{"compound": "tetragonal perovskite lead(II) titanate", "system": "-0.75% [001] uniaxial strain", "method": "DFT (PBEsol)", "mean electronic relative permittivity": 6.251, "long-wavelength refractive index (mean over directions)": 2.500, "birefringence (extraordinary less ordinary index)": -0.066, "measured": "unstrained PbTiO3 (P4mm): electronic permittivity = 7 (300 K); unstrained PbTiO3 (tetragonal, P4mm): refractive index = 2.75 (at 589 nm)"}
{"compound": "Li2SbNbO6", "space_group": "R-3", "method": "r2SCAN meta-GGA", "elastic constant C13 [GPa]": 109.8, "elastic constant C33 [GPa]": 290.1, "elastic constant C44 [GPa]": 126.6, "Poisson's ratio (Hill average)": 0.218, "longitudinal speed of sound in a polycrystal [km/s]": 7.651, "transverse speed of sound in a polycrystal [km/s]": 4.592}